DFT results

1. a free-standing (110) film of 6 cation layers cut from tetragonal (P42/nmc) HfO2, indexed on a 3.6 × 3.6 × 5.2 Å cell, with 1 HF taken up on each face per 26 Å² cell: r2SCAN on r2SCAN+rVV10 geometries (remark: not checked against measurements) energy of the uncleaved crystal above the bulk monoclinic phase (space group P21/c) 147.5 meV per cation
2. Ir(PF3)3* dissociation into Ir(PF3)2* and PF3* on Ir(111): harmonic transition-state theory on r2SCAN+rVV10//rev-vdW-DF2 (remark: the same calculation in rev-vdW-DF2 missed its lab check on barriers; no saddle, as the path falls straight to the products) log10 of the forward rate constant in s⁻¹ at 200 °C 11.5, log10 of the forward rate constant in s⁻¹ at 300 °C 11.6, log10 of the forward rate constant in s⁻¹ at 400 °C 11.7, log10 of the reverse rate coefficient in s⁻¹ per surface site at 300 °C, for unit coverages of the reacting species 8.2